- Sr3MnSi2O8 (space group P-3m1): r²SCAN+U mh (∥ ab) 3.5 m_0
- ZnMnF4 (space group Cc): r²SCAN+U effective mass of holes in a direction inclined at 24° to [101] 2.5 m_0, hole effective mass along b 12 m_0
- Al4SiO8 (space group C2/m): r²SCAN hole effective mass along b 3.8 m_0, valence-band hole effective mass at an angle of 3° to the reciprocal axis c* 5.0 m_0, mh* (3° from a) 15 m_0
- Ba2Ti5O9 (space group Pmm2): r²SCAN+U hole effective mass along the c axis 0.74 m_0, hole effective mass along b 0.94 m_0, mh* along a 2.0 m_0
- ordered SrSe0.8S0.2 (space group I4/mmm): r²SCAN+rVV10 mh (∥ ab) 0.68 m_0, hole effective mass along the c axis 1.7 m_0
- SrS3O10 (space group P2_1/c): r²SCAN effective mass of holes at 10° to the bc-plane normal 7.7 m_0, hole effective mass along b 14 m_0
- KLiThBr6 (space group P-31c): r²SCAN+rVV10 mh (∥ ab) 13 m_0, hole effective mass along the c axis 6.9 m_0
- C11H12Cl3N2O2PS (space group P-1): r²SCAN+rVV10 effective mass of holes in a direction inclined at 5° to [101] 16 m_0
- ordered Cd0.5Zn0.5Se (space group P-4m2): r²SCAN+rVV10 mh (∥ ab) 0.57 m_0, hole effective mass along the c axis 0.73 m_0
- Sr4BiPI2 (space group P2/m): r²SCAN+rVV10 hole effective mass along b 0.29 m_0, effective mass of holes in a direction inclined at 10° to [101] 3.6 m_0, effective mass of holes in a direction inclined at 11° to [10−1] 18 m_0
- Cs2H3AsSeO8 (space group P-1): r²SCAN effective mass of holes in a direction inclined at 23° to [111] 18 m_0, effective mass of holes at 24° to the bc-plane normal 32 m_0
- La2ThS5 (space group Pnma): r²SCAN hole effective mass along the c axis 0.74 m_0, mh* along a 0.87 m_0, hole effective mass along b 1.0 m_0
- FrK2I3 (space group P-3m1): r²SCAN+rVV10 mh (∥ ab) 2.9 m_0, hole effective mass along the c axis 2.7 m_0
- Ag2SnF6 (space group P42/mnm): r²SCAN mh (∥ ab) 4.5 m_0, hole effective mass along the c axis 18 m_0
- NdSm3S6 (space group P2_1/m): r²SCAN+rVV10 effective mass of holes in a direction inclined at 2° to [10−1] 0.36 m_0, hole effective mass along b 1.4 m_0, effective mass of holes in a direction inclined at 4° to [101] 2.0 m_0
- BaAs2 (space group P2_1/c): r²SCAN+rVV10 hole effective mass along b 0.79 m_0, hole effective mass at 4° from the c axis 0.84 m_0, effective mass of holes at 4° to the bc-plane normal 1.6 m_0
- abhurite (Sn21O6(OH)14Cl16): r²SCAN mh (∥ ab) 20 m_0, hole effective mass along the c axis 15 m_0
- C6H8N2O6 (space group C2/c): r²SCAN+rVV10 effective mass of holes in a direction inclined at 7° to [10−1] 7.1 m_0, hole effective mass along b 29 m_0
- C2H4K2N8O2 (space group P2_1/c): r²SCAN+rVV10 mh* along a 2.5 m_0, hole effective mass along b 42 m_0
- RbNH2SO3 (space group Pbca): r²SCAN hole effective mass along the c axis 7.2 m_0, mh* along a 8.6 m_0, hole effective mass along b 11 m_0
- CdIn2I2Cl2 (space group C2/m): r²SCAN+rVV10 mh* (8° from a) 0.80 m_0, hole effective mass along b 1.6 m_0, valence-band hole effective mass at an angle of 8° to the reciprocal axis c* 3.7 m_0
- RbAg2Br3 (space group Cmcm): r²SCAN+rVV10 mh* along a 0.76 m_0, hole effective mass along b 2.1 m_0, hole effective mass along the c axis 6.1 m_0
- Rb2NaNpO4 (space group P2/m): r²SCAN hole effective mass along b 6.4 m_0
- La3CuAl2O9 (space group P-3m1): r²SCAN mh (∥ ab) 1.3 m_0, hole effective mass along the c axis 4.3 m_0
- RbLi2F3 (space group I4/mmm): r²SCAN mh (∥ ab) 1.6 m_0
- Na2NbOF5 (space group Cm): r²SCAN mh* along a 4.2 m_0, hole effective mass along the c axis 32 m_0
- Li2MgPdO4 (space group P2/m): r²SCAN valence-band hole effective mass at an angle of 18° to the reciprocal axis c* 1.2 m_0, mh* (18° from a) 2.3 m_0, hole effective mass along b 9.5 m_0
- AgCmSe2 (space group P-42_1m): r²SCAN+rVV10 mh (∥ ab) 0.72 m_0, hole effective mass along the c axis 0.60 m_0
- Na3BiSc2Se6 (space group C2/m): r²SCAN mh* (5° from a) 0.76 m_0, hole effective mass along b 0.90 m_0, valence-band hole effective mass at an angle of 5° to the reciprocal axis c* 12 m_0
- ClF (space group P21/c): r²SCAN+rVV10 hole effective mass along b 1.9 m_0, hole effective mass along the c axis 5.4 m_0
- K2NaCaBr5 (space group Cmc2_1): r²SCAN+rVV10 mh* along a 4.9 m_0, hole effective mass along the c axis 12 m_0, hole effective mass along b 30 m_0
- NiTaO4 (space group I41md): r²SCAN+U mh (∥ ab) 2.0 m_0, hole effective mass along the c axis 2.4 m_0